Simulation summary

When a Cl interstitial defect (Cl_i) in Zn4SeS3 [P-43m, no. 215] (ordered phase of the alloy) is calculated with DD-RSH-CAM, the distance from the Cl atom to its nearest neighbour, Zn (charge -1) is 2.34 Å.